DFT results

compound	space group	method	remark	result
Br2 Lu1 S2 Sc1	Pmm2	rev-vdW-DF2	-	hole mass (harmonic mean over directions) 0.483 m_e
Al2 As3 Ga1	Cmc21	LAK	-	hole mass (harmonic mean over directions) 0.301 m_e
Hg1 P2	Cm	r2SCAN	doubtful	hole mass (harmonic mean over directions) 1.834 m_e
ordered InTe0.5S0.5	Pmn21	PBEsol	-	hole mass (harmonic mean over directions) 0.434 m_e; shear modulus (Hill average) 17.63 GPa; Young's modulus (Hill average) 44.02 GPa; Poisson's ratio (Hill average) 0.249; longitudinal speed of sound in a polycrystal 2.987 km/s
Y2Ag2S2TeSe	P1	r2SCAN	-	hole mass (harmonic mean over directions) 0.473 m_e; shear modulus (Hill average) 28.00 GPa; Young's modulus (Hill average) 73.00 GPa; energy of mixing from YAgSSe and YAgSTe in the P21 structure 5.278 meV/atom; Poisson's ratio (Hill average) 0.304; longitudinal speed of sound in a polycrystal 4.195 km/s
Al2 Mn1 V1	F-43m	r²SCAN+rVV10	-	hole mass (harmonic mean over directions) 0.510 m_e
ordered Sn0.75Si0.25O2	P-4m2	PBEsol	doubtful	hole mass (harmonic mean over directions) 3.413 m_e
K4 O4 Th1	C2/m	r2SCAN	doubtful	hole mass (harmonic mean over directions) 3.227 m_e
Ca1 Mg2 O8 P2	P-3	BEEF-vdW	doubtful	hole mass (harmonic mean over directions) 4.329 m_e
Mg2 Se2 Te3 Zn3	R3m	r²SCAN+D3(BJ)-ATM	-	hole mass (harmonic mean over directions) 0.344 m_e
RaI4	P-1	r2SCAN	-	hole mass (harmonic mean over directions) 1.002 m_e
Bi2 Ca1 F8	I4/mmm	PBEsol+D3(BJ)	doubtful	hole mass (harmonic mean over directions) 3.934 m_e